{"compound": "the Al-terminated θ-CuAl2(110) / C54 TiSi2(001) junction", "system": "listed from the bottom up, strained by up to 1.4%, each crystal's close-packed rows turned from the last one's by 1°, with a the shortest axis and c the longest", "method": "r²SCAN + Landauer transport", "remark": "this method missed its lab check on sharp joins of pure metals; an idealized interface; may not be converged; a lower structure may exist", "area-normalized resistance [fΩ m²]": 3.89, "average interface reflection coefficient for electrons coming from the CuAl2 below [%]": 79.2, "mean electron reflection probability, upper TiSi2 side [%]": 65.0, "area-normalized Landauer conductance [×10¹⁵ S/m²]": 0.1851}
{"compound": "Mo/Ta2ON/Mo trilayer of bcc Mo(110) and approximately 10 Å of Ta2ON quenched from the melt", "system": "3 small samples computed, value for the lowest in energy, bottom layer written first and top layer last, close-packed atomic rows parallel", "method": "PBEsol + Landauer transport", "remark": "the same calculation in r2SCAN missed its lab check on sharp joins of pure metals; a learned potential made the glass; the film is partly ordered", "area-normalized resistance [fΩ m²]": 6.59, "⟨R⟩, average electron reflection probability [%]": 88.7, "area-normalized Landauer conductance [×10¹⁵ S/m²]": 0.1347}
{"compound": "I1 stacking fault on (0 0 0 1) with displacement vector 1/6[2 0 -2 3] in hcp Ru", "method": "LAK + Landauer transport", "remark": "the same calculation in r2SCAN missed its lab check", "area-normalized resistance [fΩ m²]": 0.207, "⟨R⟩, average electron reflection probability [%]": 25.8, "area-normalized Landauer conductance [×10¹⁵ S/m²]": 1.247}
{"compound": "F at 7 atoms per nm² sandwiched by MnP-type NiSi(010) on either side", "system": "lower layer first, close-packed rows parallel", "method": "LAK + Landauer transport", "remark": "the same calculation in r2SCAN missed its lab check on sharp joins of pure metals; an idealized interface; a lower structure may exist", "area-normalized resistance [fΩ m²]": 2.40, "⟨R⟩, average electron reflection probability [%]": 57.1, "area-normalized Landauer conductance [×10¹⁵ S/m²]": 0.2378}
{"compound": "Σ17 (334)[1-10] symmetric tilt grain boundary in CsCl-type RuAl", "method": "LAK + Landauer transport", "remark": "the same calculation in r2SCAN missed its lab check on pure metals' clean boundaries", "area-normalized resistance [fΩ m²]": 0.987, "⟨R⟩, average electron reflection probability [%]": 57.7, "area-normalized Landauer conductance [×10¹⁵ S/m²]": 0.5845}
{"compound": "hcp Ti(0001) / L12 Al3Sc(111) junction", "system": "stack given from the bottom up, 4/1 in-plane cell matching, maximum strain 0.8%, parallel close-packed rows", "method": "PBEsol + Landauer transport", "remark": "the same calculation in r2SCAN missed its lab check on sharp joins of pure metals; an idealized interface; may not be converged", "area-normalized resistance [fΩ m²]": 7.42, "mean electron reflection probability for incidence from the lower Ti [%]": 84.7, "mean electron reflection probability, upper Al3Sc side [%]": 80.0, "area-normalized Landauer conductance [×10¹⁵ S/m²]": 0.1109}
{"compound": "Σ77 (645)[11-2] symmetric tilt grain boundary in bcc W", "method": "LAK + Landauer transport", "remark": "the same calculation in r2SCAN missed its lab check", "area-normalized resistance [fΩ m²]": 1.63, "⟨R⟩, average electron reflection probability [%]": 54.4, "area-normalized Landauer conductance [×10¹⁵ S/m²]": 0.3342}
{"compound": "the asymmetric 52.2° grain boundary (3 -4 0)/(2 -11 10) (Σ75) in fcc Ir", "method": "LAK + Landauer transport", "remark": "the same calculation in r2SCAN missed its lab check", "area-normalized resistance [fΩ m²]": 0.616, "⟨R⟩ for electrons impinging from the (3 -4 0) grain [%]": 55.4, "⟨R⟩ for electrons impinging from the (2 -11 10) grain [%]": 54.7, "area-normalized Landauer conductance [×10¹⁵ S/m²]": 0.8941}
{"compound": "Ru(hcp)(0001) / a-Ta2N, about 10 Å, melt-quenched / Ru(hcp)(0001)", "system": "arithmetic mean of 3 small samples, bottom-up order, close-packed directions of the two crystals parallel", "method": "r²SCAN + Landauer transport", "remark": "this method missed its lab check on sharp joins of pure metals; a learned potential made the glass; the film is partly ordered", "area-normalized resistance [fΩ m²]": 2.98}
{"compound": "Σ5 (110)/(7-10)[001] asymmetric tilt grain boundary in fcc Al", "method": "r²SCAN + Landauer transport", "remark": "this method missed its lab check", "area-normalized resistance [fΩ m²]": 0.446, "⟨R⟩ for electrons impinging from the (110) grain [%]": 36.6, "⟨R⟩ for electrons impinging from the (7-10) grain [%]": 40.7, "area-normalized Landauer conductance [×10¹⁵ S/m²]": 0.8667}
{"compound": "fcc Cu/CsCl-type RuAl interface with (111)/(110) orientation", "system": "stack given from the bottom up, 18/8 in-plane cell matching, maximum strain 1.3%, parallel close-packed rows", "method": "r²SCAN + Landauer transport", "remark": "this method missed its lab check on sharp joins of pure metals; an idealized interface; it has moments that may be an artifact", "area-normalized resistance [fΩ m²]": 1.05, "mean electron reflection probability for incidence from the lower Cu [%]": 52.1, "mean electron reflection probability, upper RuAl side [%]": 60.7, "area-normalized Landauer conductance [×10¹⁵ S/m²]": 0.5347}
{"compound": "Σ15 (5-12)[11-2] symmetric tilt grain boundary in bcc Nb", "method": "PBEsol + Landauer transport", "remark": "the same calculation in r2SCAN missed its lab check", "area-normalized resistance [fΩ m²]": 0.573, "⟨R⟩, average electron reflection probability [%]": 52.4, "area-normalized Landauer conductance [×10¹⁵ S/m²]": 0.9156}